Within PET-MAD-S 1.6 (machine-learned potential), MgTl2ZnF6 [Fm-3m] is found to have a heat of formation of -2.74 eV/atom.
Within rev-vdW-DF2, W3Ti3Ge2Si [P-62m, no. 189] (remark: doubtful: it includes the strain energy of another functional's geometry) is found to have a heat of formation of -0.35 eV/atom.
NaLuTe2 [R-3m] was studied in r2SCAN, where its heat of formation equals -1.51 eV/atom.
Within RPA@r2SCAN, ZnCa2O3 [Immm, no. 71] is found to have a heat of formation of -2.56 eV/atom.